Relaxed structures from a DFT study of Al on Si's site at the perfect 60° dislocation in Si (Fd-3m)

They can include metastable forms and reference structures, such as a clean host or a free molecule. Learned potentials proposed many of the starting structures, and made any amorphous part.

The defect in the dipole's cell (AlSi575, charge -1), relaxed in r2SCAN:
576
Lattice="18.2425 -18.9558 -1.0481 21.6862 18.9558 0.6063 0 0 15.3992" pbc="T T T"
Si 23.822 -0.402 -0.184
Si 25.962 0.444 -0.193
Si 17.626 -2.763 -0.062
Si 19.821 -16.202 0.008
Si 22.106 -15.405 0.021
Si 20.052 -6.721 0.049
Si 22.263 -5.923 0.048
Si 15.477 -3.599 0.006
Si 22.109 -3.556 -0.035
Si 24.318 -2.739 -0.018
Si 15.488 -15.428 0.065
Si 15.639 -13.079 0.133
Si 22.271 -13.038 0.07
Si 24.544 -12.276 0.111
Si 17.844 -12.249 0.087
Si 17.892 -9.89 0.105
Si 24.591 -9.884 0.107
Si 20.102 -9.084 0.081
Si 13.5 -6.835 0.144
Si 26.856 -6.664 0.121
Si 15.641 -5.952 0.086
Al 29.12 -3.271 0.129
Si 11.299 -3.181 0.141
Si 13.539 -9.153 0.173
Si 26.841 -9.081 0.166
Si 29.103 -5.793 0.187
Si 11.34 -9.884 0.341
Si 10.893 -0.933 0.33
Si 31.598 -2.6 0.367
Si 32.272 -0.314 0.447
Si 9.128 -6.145 0.481
Si 38.797 -0.425 0.51
Si 34.525 0.413 0.515
Si 6.913 -6.786 0.603
Si 9.144 -3.859 0.586
Si 34.958 2.741 0.728
Si 4.992 -2.747 0.755
Si 30.791 3.839 0.895
Si 33.023 6.766 0.878
Si 5.437 -0.412 0.967
Si 7.711 0.309 1.037
Si 1.147 0.411 0.972
Si 30.808 6.124 1
Si 8.401 2.619 1.132
Si 28.596 9.865 1.14
Si 29.039 0.899 1.152
Si 28.639 3.15 1.337
Si 10.843 3.289 1.341
Si 10.842 5.743 1.295
Si 26.437 6.816 1.336
Si 13.086 9.058 1.314
Si 26.397 9.134 1.308
Si 24.302 13.068 1.348
Si 17.675 5.912 1.433
Si 24.293 5.938 1.395
Si 13.096 6.633 1.359
Si 19.887 6.71 1.431
Si 19.835 9.074 1.401
Si 15.342 9.864 1.374
Si 22.046 9.879 1.376
Si 22.096 12.238 1.395
Si 15.388 12.26 1.372
Si 17.664 13.022 1.412
Si 24.46 15.419 1.417
Si 15.623 2.723 1.495
Si 22.307 2.748 1.542
Si 17.83 3.546 1.514
Si 24.456 3.586 1.474
Si 17.837 15.391 1.462
Si 20.122 16.187 1.474
Si 13.975 -0.459 1.673
Si 20.538 -0.413 1.726
Si 16.114 0.386 1.662
Si 22.714 0.406 1.732
Si 27.165 -0.29 1.775
Si 18.758 -15.4 1.946
Si 18.755 -3.568 1.879
Si 14.375 -2.81 1.925
Si 20.938 -2.761 1.867
Si 16.523 -16.238 1.969
Si 18.93 -13.039 2.001
Si 21.168 -12.238 1.996
Si 21.221 -9.869 2.005
Si 16.795 -9.099 2.036
Si 23.458 -9.078 2.021
Si 16.739 -6.745 2.011
Si 23.427 -6.697 1.984
Si 18.922 -5.929 1.966
Si 25.66 -5.877 2.015
Si 12.364 -3.91 2.045
Si 25.536 -3.486 1.957
Si 27.75 -2.589 2.028
Si 14.575 -12.263 2.067
Si 14.611 -9.927 2.095
Si 27.976 -9.922 2.11
Si 30.228 -6.64 2.127
Si 12.435 -6.192 2.121
Si 32.516 -5.874 2.243
Si 10.236 -9.166 2.304
Si 32.674 -3.483 2.281
Si 31.175 0.708 2.257
Si 10.23 -6.866 2.366
Si 35.008 -2.765 2.36
Si 35.509 -0.43 2.438
Si 8.126 -2.952 2.546
Si 37.776 0.38 2.457
Si 5.865 -5.964 2.551
Si 5.94 -3.638 2.648
Si 33.954 3.612 2.669
Si 10.847 -0.9 2.774
Si 31.75 2.932 2.76
Si 34.055 5.942 2.774
Si 2.192 -0.398 2.898
Si 4.48 0.405 2.936
Si 8.569 -0.671 2.958
Si 4.954 2.742 2.994
Si 29.714 6.825 2.975
Si 29.697 9.128 3.036
Si 7.3 3.464 3.059
Si 7.42 5.855 3.092
Si 27.549 6.045 3.242
Si 9.709 6.599 3.197
Si 11.97 9.893 3.231
Si 25.308 9.935 3.226
Si 12.15 2.623 3.321
Si 14.286 5.875 3.306
Si 16.52 6.692 3.345
Si 23.188 6.73 3.319
Si 16.48 9.073 3.309
Si 23.135 9.084 3.295
Si 18.719 9.861 3.326
Si 18.773 12.23 3.335
Si 25.344 12.261 3.259
Si 21.014 13.03 3.331
Si 25.547 2.809 3.424
Si 14.397 3.493 3.384
Si 21.173 3.559 3.447
Si 27.642 3.719 3.368
Si 21.005 5.918 3.363
Si 21.194 15.391 3.389
Si 23.437 16.22 3.371
Si 12.69 0.304 3.501
Si 18.991 2.748 3.461
Si 17.221 -0.425 3.629
Si 19.383 0.4 3.622
Si 23.921 -0.389 3.683
Si 26.08 0.508 3.687
Si 22.096 -3.552 3.82
Si 17.633 -2.768 3.794
Si 24.306 -2.742 3.838
Si 19.823 -16.197 3.86
Si 15.464 -15.433 3.901
Si 22.105 -15.394 3.87
Si 22.273 -13.028 3.919
Si 17.839 -12.253 3.935
Si 20.101 -9.085 3.928
Si 20.051 -6.72 3.896
Si 15.64 -5.958 3.941
Si 22.263 -5.921 3.894
Si 15.487 -3.603 3.851
Si 11.221 -3.001 3.854
Si 15.629 -13.079 3.972
Si 24.546 -12.265 3.957
Si 17.889 -9.892 3.954
Si 24.595 -9.872 3.954
Si 26.85 -9.072 4.013
Si 13.512 -6.875 4.048
Si 26.841 -6.646 3.965
Si 29.092 -5.756 4.02
Si 29.061 -3.301 3.98
Si 13.542 -9.185 4.053
Si 11.337 -9.908 4.197
Si 31.504 -2.644 4.179
Si 32.058 -0.307 4.202
Si 9.137 -6.099 4.318
Si 34.403 0.407 4.323
Si 6.923 -6.758 4.444
Si 9.137 -3.8 4.41
Si 38.811 -0.43 4.368
Si 5.018 -2.748 4.621
Si 34.922 2.732 4.56
Si 33.013 6.74 4.736
Si 1.138 0.418 4.818
Si 30.8 3.782 4.769
Si 5.538 -0.423 4.858
Si 30.799 6.08 4.862
Si 7.881 0.288 4.975
Si 8.434 2.625 4.993
Si 28.599 9.889 4.984
Si 26.424 6.857 5.131
Si 26.393 9.167 5.128
Si 10.858 3.297 5.2
Si 10.848 5.747 5.15
Si 24.291 5.95 5.242
Si 13.101 6.63 5.215
Si 13.091 9.051 5.17
Si 15.344 9.861 5.227
Si 22.047 9.88 5.227
Si 22.098 12.24 5.247
Si 15.39 12.256 5.22
Si 24.309 13.064 5.21
Si 15.611 2.723 5.342
Si 28.714 2.982 5.323
Si 24.441 3.598 5.334
Si 17.672 5.909 5.284
Si 19.885 6.708 5.284
Si 19.834 9.073 5.252
Si 17.667 13.016 5.265
Si 17.852 15.382 5.319
Si 24.476 15.418 5.281
Si 20.129 16.184 5.329
Si 22.297 2.755 5.386
Si 17.825 3.541 5.365
Si 13.842 -0.504 5.496
Si 16.008 0.375 5.497
Si 22.709 0.411 5.548
Si 20.547 -0.413 5.557
Si 18.754 -3.573 5.735
Si 20.933 -2.761 5.721
Si 27.241 -0.32 5.675
Si 16.505 -16.234 5.811
Si 18.749 -15.403 5.794
Si 21.165 -12.24 5.847
Si 23.417 -6.702 5.834
Si 18.929 -5.931 5.817
Si 12.29 -3.741 5.808
Si 25.538 -3.504 5.792
Si 14.376 -2.813 5.762
Si 18.925 -13.042 5.851
Si 14.591 -12.278 5.922
Si 21.218 -9.872 5.855
Si 16.799 -9.098 5.886
Si 23.456 -9.083 5.871
Si 16.746 -6.743 5.862
Si 12.386 -6.066 5.938
Si 25.653 -5.888 5.871
Si 27.792 -2.641 5.864
Si 14.628 -9.952 5.955
Si 27.975 -9.913 5.959
Si 30.225 -6.607 5.978
Si 10.239 -9.148 6.145
Si 32.516 -5.867 6.087
Si 32.635 -3.475 6.118
Si 10.221 -6.845 6.205
Si 34.987 -2.757 6.188
Si 35.461 -0.419 6.246
Si 31.368 0.652 6.22
Si 37.75 0.384 6.285
Si 5.883 -5.959 6.407
Si 8.189 -2.952 6.419
Si 29.088 0.881 6.404
Si 5.986 -3.629 6.511
Si 33.996 3.619 6.534
Si 31.809 2.934 6.634
Si 34.071 5.946 6.63
Si 2.173 -0.394 6.729
Si 4.442 0.417 6.747
Si 4.954 2.749 6.835
Si 29.706 6.846 6.815
Si 8.771 -0.728 6.915
Si 7.301 3.481 6.9
Si 7.42 5.868 6.937
Si 29.699 9.146 6.876
Si 9.71 6.608 7.045
Si 27.571 3.89 7.133
Si 27.5 6.173 7.058
Si 23.14 9.089 7.146
Si 11.965 9.91 7.069
Si 25.326 9.911 7.086
Si 25.363 12.248 7.115
Si 12.152 2.591 7.181
Si 14.394 3.48 7.239
Si 14.284 5.864 7.16
Si 21.012 5.917 7.214
Si 16.516 6.687 7.197
Si 23.195 6.738 7.17
Si 16.479 9.068 7.16
Si 18.717 9.857 7.177
Si 18.77 12.225 7.187
Si 21.01 13.026 7.182
Si 21.19 15.386 7.241
Si 23.425 16.224 7.216
Si 18.993 2.748 7.311
Si 25.556 2.795 7.253
Si 21.176 3.556 7.3
Si 17.217 -0.421 7.444
Si 12.753 0.277 7.425
Si 23.819 -0.401 7.515
Si 19.392 0.4 7.452
Si 25.959 0.444 7.504
Si 17.619 -2.763 7.637
Si 19.822 -16.201 7.708
Si 22.108 -15.401 7.721
Si 20.049 -6.722 7.749
Si 22.26 -5.925 7.747
Si 15.472 -3.6 7.705
Si 22.103 -3.558 7.664
Si 24.312 -2.739 7.682
Si 15.479 -15.435 7.765
Si 15.635 -13.083 7.833
Si 22.274 -13.033 7.77
Si 17.841 -12.251 7.787
Si 24.549 -12.268 7.81
Si 17.89 -9.892 7.805
Si 24.595 -9.873 7.807
Si 20.101 -9.086 7.78
Si 13.499 -6.836 7.843
Si 26.843 -6.644 7.82
Si 15.639 -5.953 7.785
Si 29.089 -3.3 7.837
Si 11.299 -3.181 7.841
Si 13.538 -9.154 7.873
Si 26.852 -9.071 7.866
Si 29.097 -5.755 7.885
Si 11.339 -9.884 8.041
Si 10.894 -0.933 8.03
Si 31.537 -2.636 8.051
Si 32.224 -0.325 8.144
Si 9.128 -6.144 8.181
Si 38.795 -0.425 8.21
Si 34.501 0.394 8.215
Si 6.913 -6.785 8.303
Si 9.145 -3.859 8.286
Si 34.945 2.73 8.427
Si 4.996 -2.747 8.454
Si 30.791 3.839 8.595
Si 33.022 6.766 8.578
Si 5.439 -0.411 8.667
Si 7.713 0.31 8.737
Si 1.146 0.412 8.672
Si 30.807 6.125 8.7
Si 8.402 2.62 8.832
Si 28.596 9.865 8.84
Si 29.041 0.914 8.85
Si 28.636 3.162 9.039
Si 10.844 3.29 9.041
Si 10.842 5.744 8.995
Si 26.436 6.817 9.037
Si 13.085 9.063 9.014
Si 26.397 9.135 9.007
Si 24.304 13.067 9.048
Si 17.676 5.912 9.133
Si 24.292 5.941 9.093
Si 13.095 6.635 9.059
Si 19.887 6.71 9.131
Si 19.836 9.073 9.101
Si 15.342 9.865 9.074
Si 22.047 9.879 9.077
Si 22.097 12.238 9.095
Si 15.386 12.261 9.072
Si 17.663 13.021 9.112
Si 24.465 15.418 9.117
Si 15.623 2.72 9.194
Si 22.306 2.749 9.24
Si 17.829 3.546 9.215
Si 24.453 3.59 9.169
Si 17.831 15.391 9.162
Si 20.119 16.188 9.175
Si 13.975 -0.46 9.373
Si 20.534 -0.412 9.423
Si 16.113 0.385 9.362
Si 22.71 0.406 9.431
Si 27.177 -0.293 9.454
Si 18.756 -15.4 9.644
Si 18.749 -3.57 9.575
Si 25.54 -3.493 9.64
Si 14.373 -2.81 9.626
Si 20.93 -2.761 9.563
Si 16.519 -16.238 9.668
Si 18.929 -13.039 9.701
Si 21.168 -12.237 9.695
Si 21.22 -9.869 9.705
Si 16.794 -9.1 9.735
Si 23.458 -9.078 9.722
Si 16.737 -6.746 9.71
Si 23.421 -6.698 9.684
Si 18.921 -5.93 9.666
Si 25.655 -5.88 9.723
Si 12.363 -3.91 9.746
Si 27.787 -2.609 9.692
Si 14.573 -12.265 9.766
Si 14.61 -9.928 9.794
Si 27.975 -9.918 9.811
Si 30.224 -6.613 9.842
Si 12.434 -6.192 9.821
Si 32.517 -5.877 9.947
Si 10.235 -9.166 10.004
Si 32.634 -3.49 9.991
Si 34.987 -2.763 10.049
Si 31.165 0.708 9.968
Si 10.229 -6.866 10.066
Si 35.499 -0.431 10.137
Si 8.127 -2.953 10.246
Si 37.769 0.38 10.154
Si 5.866 -5.964 10.251
Si 5.941 -3.638 10.348
Si 33.952 3.611 10.37
Si 10.847 -0.901 10.475
Si 31.748 2.933 10.461
Si 34.053 5.941 10.474
Si 2.193 -0.398 10.596
Si 4.481 0.406 10.635
Si 8.57 -0.671 10.658
Si 4.955 2.743 10.693
Si 29.714 6.826 10.675
Si 29.696 9.129 10.736
Si 7.301 3.466 10.759
Si 7.421 5.857 10.792
Si 27.548 6.046 10.943
Si 9.71 6.601 10.897
Si 11.963 9.905 10.922
Si 25.308 9.935 10.927
Si 12.15 2.623 11.021
Si 14.288 5.871 11.003
Si 16.52 6.692 11.044
Si 23.189 6.729 11.019
Si 16.481 9.073 11.009
Si 23.136 9.083 10.995
Si 18.72 9.86 11.025
Si 18.773 12.228 11.034
Si 25.345 12.261 10.959
Si 21.014 13.029 11.03
Si 25.549 2.807 11.11
Si 14.398 3.49 11.082
Si 21.174 3.558 11.146
Si 27.643 3.721 11.073
Si 21.005 5.917 11.063
Si 21.198 15.39 11.085
Si 23.44 16.22 11.068
Si 12.69 0.304 11.201
Si 18.992 2.747 11.161
Si 17.221 -0.426 11.329
Si 19.384 0.4 11.321
Si 23.919 -0.388 11.376
Si 26.08 0.507 11.375
Si 22.096 -3.553 11.505
Si 17.633 -2.769 11.494
Si 24.304 -2.741 11.529
Si 19.823 -16.197 11.558
Si 15.463 -15.434 11.601
Si 22.105 -15.394 11.569
Si 22.273 -13.029 11.618
Si 17.839 -12.253 11.634
Si 20.1 -9.086 11.628
Si 20.051 -6.72 11.595
Si 15.64 -5.959 11.641
Si 22.263 -5.921 11.596
Si 15.487 -3.604 11.55
Si 11.221 -3.001 11.556
Si 15.629 -13.079 11.671
Si 24.546 -12.265 11.658
Si 17.889 -9.892 11.653
Si 24.594 -9.872 11.656
Si 26.85 -9.072 11.717
Si 13.512 -6.875 11.748
Si 26.84 -6.646 11.673
Si 29.089 -5.756 11.741
Si 29.053 -3.298 11.676
Si 13.542 -9.185 11.753
Si 11.336 -9.908 11.896
Si 31.498 -2.643 11.902
Si 32.055 -0.307 11.912
Si 9.137 -6.099 12.018
Si 34.401 0.407 12.027
Si 6.923 -6.759 12.145
Si 9.137 -3.801 12.111
Si 38.811 -0.43 12.063
Si 5.018 -2.749 12.32
Si 34.921 2.732 12.261
Si 33.012 6.739 12.436
Si 1.137 0.418 12.514
Si 30.798 3.781 12.471
Si 5.538 -0.424 12.557
Si 30.798 6.079 12.562
Si 7.881 0.288 12.674
Si 8.434 2.624 12.692
Si 28.599 9.889 12.684
Si 10.848 5.746 12.849
Si 26.424 6.856 12.833
Si 26.393 9.166 12.828
Si 10.858 3.297 12.899
Si 24.294 5.943 12.94
Si 13.101 6.629 12.906
Si 13.091 9.05 12.86
Si 15.343 9.862 12.925
Si 22.047 9.878 12.927
Si 22.098 12.239 12.946
Si 15.389 12.258 12.929
Si 24.309 13.063 12.909
Si 15.612 2.723 13.041
Si 28.715 2.972 13.025
Si 24.446 3.59 13.03
Si 17.672 5.908 12.984
Si 19.885 6.707 12.984
Si 19.835 9.072 12.952
Si 17.666 13.016 12.961
Si 17.85 15.382 13.006
Si 24.476 15.418 12.98
Si 20.128 16.184 13.018
Si 22.3 2.753 13.084
Si 17.827 3.54 13.065
Si 13.844 -0.505 13.196
Si 16.01 0.375 13.197
Si 22.713 0.41 13.249
Si 20.55 -0.414 13.255
Si 18.76 -3.572 13.432
Si 20.942 -2.762 13.417
Si 27.223 -0.311 13.353
Si 16.508 -16.234 13.509
Si 18.75 -15.403 13.492
Si 21.165 -12.241 13.546
Si 23.422 -6.702 13.535
Si 18.93 -5.931 13.517
Si 12.292 -3.741 13.509
Si 25.527 -3.496 13.471
Si 14.378 -2.813 13.463
Si 27.742 -2.608 13.526
Si 18.925 -13.042 13.55
Si 14.592 -12.277 13.622
Si 21.218 -9.872 13.555
Si 16.801 -9.097 13.586
Si 23.456 -9.083 13.573
Si 16.747 -6.742 13.561
Si 12.387 -6.066 13.637
Si 25.656 -5.884 13.58
Si 14.629 -9.952 13.654
Si 27.976 -9.917 13.661
Si 30.227 -6.635 13.692
Si 10.239 -9.148 13.845
Si 32.513 -5.862 13.793
Si 32.664 -3.465 13.836
Si 10.221 -6.845 13.905
Si 35.003 -2.76 13.877
Si 35.47 -0.419 13.945
Si 31.37 0.649 13.932
Si 37.755 0.384 13.982
Si 5.882 -5.959 14.107
Si 8.187 -2.952 14.12
Si 29.084 0.865 14.103
Si 5.984 -3.629 14.211
Si 33.997 3.62 14.235
Si 31.809 2.933 14.334
Si 34.072 5.947 14.329
Si 2.171 -0.394 14.427
Si 4.44 0.416 14.445
Si 4.952 2.747 14.534
Si 29.706 6.845 14.515
Si 8.77 -0.728 14.615
Si 7.3 3.479 14.599
Si 7.419 5.865 14.637
Si 29.7 9.145 14.576
Si 9.709 6.605 14.744
Si 27.572 3.885 14.834
Si 27.501 6.168 14.759
Si 23.141 9.085 14.845
Si 11.971 9.897 14.759
Si 25.326 9.91 14.786
Si 25.362 12.247 14.815
Si 12.152 2.592 14.88
Si 14.394 3.482 14.936
Si 14.283 5.867 14.857
Si 21.013 5.915 14.913
Si 16.516 6.688 14.895
Si 23.197 6.732 14.869
Si 16.478 9.068 14.859
Si 18.716 9.858 14.875
Si 18.77 12.227 14.886
Si 21.009 13.027 14.88
Si 21.186 15.387 14.936
Si 23.422 16.224 14.913
Si 18.995 2.747 15.011
Si 25.557 2.791 14.956
Si 21.179 3.555 15
Si 17.221 -0.42 15.144
Si 12.753 0.277 15.124
Si 19.396 0.399 15.152
